## TS of the protolysis Rh(CH2CHCH2)3(g) + N2H4(g) → Rh(CH2CHCH2)2(NH2NH)(g) + CH3CHCH2(g), reaction path with 2S+1 = 1
ωB97X-D3(BJ) results
absolute frequency of the imaginary mode: 1200 1/cm
Hirshfeld charge of the first reactant fragment: 0.06 e